a Si dangling bond (backed by two Si and one Ge) with As in place of the Si near the interface of SiO2 on Si0.5Ge0.5(001) strained to Si (Si0.5Ge0.5 side of interface 2, d = 0.8 Å) was studied in HISS (remark: one site in one model; shallow levels aren't counted), where its sole stable charge state within the Si0.5Ge0.5 band gap equals 0.00 e.